DFT results

| crystal | symmetry | method | remark | ΔH<sub>f</sub> [eV/atom] |
|---|---|---|---|---|
| InGa<sub>4</sub>PAs<sub>4</sub> | R3m | DFT (PBEsol) | - | -0.28 |
| HfTi<sub>2</sub>Ru<sub>3</sub>Al<sub>6</sub> intermetallic | Imm2 | PET-MAD-S 1.6 (machine-learned potential) | - | -0.60 |
| InAl2AsBi2 | P3m1 | DFT (r2SCAN) | - | -0.10 |
| InAl4N2P3 | R3m | BLYP | - | -0.66 |
| Ca<sub>2</sub>AuCu<sub>3</sub> intermetallic | Cm | BEEF-vdW | doubtful: it includes the strain energy of another functional's geometry | -0.31 |
| Mg2NiPd | Fm-3m | DFT (PBEsol) | - | -0.38 |
| Cd<sub>2</sub>Si<sub>2</sub>P<sub>3</sub>As | C2 | DFT (PBEsol) | - | -0.17 |
| HfWGeSi3 | P4mm | r2SCAN+SOC | - | -0.20 |